Calculated properties

Calculations on Sn2CdS3 (Cmmm, orthorhombic) (ordered variant in Amm2) with DFT (PBEsol) yield an energy of formation of -0.5 eV/atom.
Calculations on Zr3PdSi3 (C2/m, monoclinic) with N12 (remark: doubtful: it includes the strain energy of another functional's geometry) yield an energy of formation of -1.2 eV/atom.